HSE run on Ga4Y3N7 in R3m, no. 160 finished: volume = 12 Å³/atom
r²SCAN run on Zn2Ge2PAs3 in P1, P1 order finished: volume = 22 Å³/atom